Formula & Space group & Functional & Result \\
\hline
tetragonal Y-Pd-Ga compound Y5Pd4Ga & #123 & r²SCAN & incompressibility 90 GPa \\
K2BaHg2Se4 & C2/m & r²SCAN+rVV10 & energy offset between the first and second valence bands 0.09 eV \\